Simulation summary

crystal	symmetry	case	method	remark	result
EuH2	Fm-3m	-	DFT-PBEsol	-	⟨vF⟩ 1.125 10⁵ m/s; maximum local spin moment 6.491 μ_B; total energy with respect to the Pnma structure 26.67 meV/atom
AuCu3-type YSn₃	-	uniaxial strain ε = -3.6% along [111]	DFT-PBEsol	-	⟨vF⟩ 6.975 10⁵ m/s; strain energy 8.358 meV/atom; stress along the uniaxial loading direction (positive for tension) -3.060 GPa
Fe₂CoNi	No. 123	-	DFT-PBEsol	doubtful	⟨vF⟩ 2.349 10⁵ m/s
Te	No. 221	-3.6% biaxial strain parallel to (001), zero out-of-plane strain	DFT (LDA)	-	⟨vF⟩ 15.92 10⁵ m/s
ordered Hf₀.₅Zr₀.₅N	No. 187	+0.75% biaxial strain parallel to (101̄0)	vdW-DF-C09	doubtful	⟨vF⟩ 4.792 10⁵ m/s
hcp Au	No. 194	-	LAK	-	⟨vF⟩ 14.21 10⁵ m/s
AsTe	No. 194	from an initial WZ structure	r2SCAN+D3(BJ)	-	⟨vF⟩ 6.021 10⁵ m/s; energy relative to the rock-salt phase 239.8 meV/atom
delta-TaN	-	-	r2SCAN+SOC	-	⟨vF⟩ 10.10 10⁵ m/s